First-principles data

DFT (r2SCAN) gives Ba3Pb(SO4)4 (Pm) a NN S–O separation of 1.46 Å, a NN Ba–O separation of 2.70 Å and a NN Pb–O separation of 2.70 Å.
r²SCAN+U gives Ac4NiGa3O12 (I4/mmm) a NN Ni–O separation of 1.89 Å, a NN Ga–O separation of 1.95 Å and a NN Ac–O separation of 2.78 Å.
DFT (r2SCAN) gives CaPt2Cu3 (P6/mmm) a NN Cu–Cu separation of 2.57 Å, a NN Pt–Cu separation of 2.57 Å and a NN Ca–Pt separation of 2.97 Å.
DFT (r2SCAN) gives V2Ag3Sb4 (P63/mmc) a NN V–Sb separation of 2.74 Å and a NN Ag–Ag separation of 2.80 Å.
DFT (r2SCAN) predicts that BaEuAg2P2 (P-3m1) has a NN Ag–P separation of 2.56 Å, a NN Eu–Ag separation of 3.21 Å and a NN Ba–P separation of 3.43 Å.
r²SCAN+U gives Ca4ZnFe3Si8O24 (P2) a NN Si–O separation of 1.59 Å, a NN Zn–O separation of 2.06 Å, a NN Fe–O separation of 2.09 Å and a NN Ca–O separation of 2.32 Å.
DFT (r2SCAN) predicts that SrSc2In2 (P4/mbm) has a NN Sc–Sc separation of 3.03 Å, a NN Sc–In separation of 3.06 Å and a NN Sr–Sr separation of 3.26 Å.
r²SCAN+U gives NaCeIn2I6 (R3) a NN Ce–I separation of 3.14 Å, a NN Na–I separation of 3.19 Å and a NN In–I separation of 3.46 Å.